{"formula": "Hf5GaSb3", "sg": "P63/mcm", "case": "Ge_{Ga} defect, 1 in 4", "xc": "GGA-PBEsol", "density of states within about 0.4 eV of the Fermi energy [states/eV per atom]": 0.415}
{"formula": "Fe4Ir3Ni", "sg": "C2/m", "xc": "r²SCAN", "remark": "not the ground state", "density of states within about 0.4 eV of the Fermi energy [states/eV per atom]": 1.060, "spin polarization P close to the Fermi level [%]": -2.73, "largest single-site spin moment (m_max) [μB]": 2.837}
{"formula": "Sc5SbTe4", "sg": "I4/m", "case": "Se_{Te} defect, 1 in 12", "xc": "BEEF-vdW", "density of states within about 0.4 eV of the Fermi energy [states/eV per atom]": 0.731}
{"formula": "A15 Nb3Ir", "case": "Lu_{Nb} defect, 8.33% Lu", "xc": "GGA-PBEsol", "density of states within about 0.4 eV of the Fermi energy [states/eV per atom]": 0.707}